Calculated properties

vanadium pentoxide [Cmcm], hole trapped by its own lattice distortion | r2SCAN+rVV10 | trapping energy 0.49 eV | level above valence band 1.50 eV | distortion energy 1.01 eV